Computed values

compound & symmetry & case & method & remark & result \\
\hline
ordered In$_{0.5}$Ga$_{0.5}$Sb & P2/m & on the lattice of InAuSb2 & DFT (PBEsol) & doubtful & mean Fermi velocity 8.497 10⁵ m/s \\
CuPtCd$_4$ & P4/mmm & - & DFT (PBEsol) & - & computed band gap 0.00 eV \\